Computed values

Crystal & Space group & Theory & Volume [Å³ per atom] \\
\hline
LiTaO$_{2}$ & #194 & r²SCAN & 9.5 \\
LaLuH$_{2}$O$_{2}$S$_{2}$ & #6 & HSE06 & 16.6 \\